Computed values

BaMn2Ge2 in I4/mmm, (101) surface, 7.7 Å film
functional: HISS
net moment: 1.4 μB/atom